DFT results

According to HSE06-D3(BJ)//r2SCAN+rVV10, the reaction O-H* + HfCp2Cl2 → O-Hf(C5H5)Cl2* + CpH (HfCp2Cl2 = dichlorobis(cyclopentadienyl)hafnium) at a full inhibitor layer of acetic acid (bound by AcOH + OH* → C2H3O2* + H2O; 3.4 per nm²) on amorphous SiO2 with 4.1 OH per nm² (1.45 nm² cell) (remark: not checked against measurements; a spectator ligand has slipped on or left its metal; one patch of a glass that a learned potential made; the slab has a lower form) has an energy of the transition state with respect to the separated reactants of 2.72 eV, a reaction barrier from the adsorbed state of 3.74 eV, an inhibitor-induced shift in transition-state energy (inhibited minus uninhibited surface, each at its best site) of 2.60 eV and a reaction energy from the separated reactants to the adsorbed products of 1.48 eV.